Calculated properties

Q: What does PBEsol (partly with r²SCAN force constants) + T-matrix and Boltzmann transport give for interstitial H in monoclinic HfO₂ (P2₁/c) (charge +1, no free-carrier scattering, averaged over directions) (remark: the same calculation in r2SCAN missed its lab check on dopants that give free carriers; the defect's scattering is probably a little low; the host's anharmonic force constants fit less well than usual)?
A: The lattice heat conductivity for 1 × 10¹⁷ defects per cubic centimetre at 300 K is 13.1 W/m-K, the lattice thermal conductivity at 300 K for a defect concentration of 1 × 10¹⁸ cm⁻³ is 13.1 W/m-K, the lattice thermal conductivity at 300 K for a defect concentration of 1 × 10¹⁹ cm⁻³ is 13.1 W/m-K, the lattice thermal conductivity (LTC) with 1 × 10^20 defects/cm^3 at T = 300 K is 12.5 W/m-K and the phononic thermal conductivity at 300 K with 1 × 10²¹ defects per cubic centimetre is 9.62 W/m-K.

Task: estimate the ωB97M-V/C-PCM//B3LYP-D4 result for the aqueous oxidation of the Si-Ge bond of Si(GeH3)(OH)2-GeH3 (a cluster model of SiGe) by peracetic acid with HF (3 further explicit waters, etchant at 1 mol/L, its parts already together, multistep oxidation) (remark: this method missed its lab check; ωB97M-V's barriers for Ge and SiGe are far above those from measured etch rates).
Answer: activation free energy at 25 °C (largest rise from the reactants or any earlier minimum) 83.4 kJ mol⁻¹ and per-bond log10 TST rate (rate in s⁻¹) for 1 M preassociated etchant at T = 25 °C -1.8

Task: estimate the RPA@r²SCAN on r²SCAN+rVV10 geometries result for layered hexagonal AlN, held flat (clamped to the wurtzite phase's (0001) plane at -1% biaxial strain) (remark: not checked against measurements).
Answer: energy referenced to the wurtzite film 517.4 meV per formula unit

Task: estimate the B3LYP-D4/C-PCM with no outer waters result for [Hf(CH₃O₃S)(OH)₃(H₂O)₂] in aqueous solution (distorted octahedral, singlet, ligand bound by 1 sulfuryl O; ligand, in any protonation state: methanesulfonate).
Answer: highest ν_harm 3845 cm⁻¹

Task: estimate the DFT-PBEsol result for a perovskite (CaTiO₃)_8 cell with 1 O missing and Y occupying 2 of the Ti positions (lowest arrangement found, stress-free, space group P1, pseudocubic axes a ≤ b ≤ c) (remark: not checked against measurements; includes local shifts around the defects).
Answer: site-averaged Ti polar displacement δa 0.020 Å, b component of the average Ti polar displacement 0.093 Å and c component of the average Ti polar displacement 0.096 Å

Q: What does HSE06 on r²SCAN geometries give for an O atom (bonded to 2 In and 1 Zn; to 3 In and 1 Zn without the defect; 2.68 Å from the defect) at interstitial H (charge -1; as a hydroxyl; nearest metals Zn at 2.5 Å, In at 2.6 Å, In at 2.6 Å, In at 3.0 Å and In at 3.3 Å) in amorphous indium gallium zinc oxide with an atomic ratio of In:Ga:Zn = 10:1:1 (remark: such values missed their lab check; a learned potential made the glass; it may ionize in a larger cell; metals trap two of the electrons, and in HSE06 such forms are almost never as stable as charge +1)?
A: The ¹⁷O C_Q is 3.38 MHz.

Q: What does r²SCAN+rVV10 give for the removal of one surface atom as SiH4(g) on silicon (111) surface, initially bare with a (2×2) adatom and rest-atom structure, with 3.9 × 10¹⁴ H atoms/cm² adsorbed (1.53 nm² cell) (remark: not checked against measurements; an upper bound)?
A: The energy cost of removal at the easiest site found, with any ligands abstracted from the surface is 4.45 eV.

Task: estimate the hybrid DFT (HSE06) result for wurtzite-structure AlN containing 4.17 at.% zinc and 4.17 at.% tin relative to total cations (stress-free, one quasi-random Al44Zn2Sn2N48 cell) (remark: the same calculation in r2SCAN+rVV10 missed its lab check).
Answer: squared thickness-mode coupling factor k_t² 6.8 %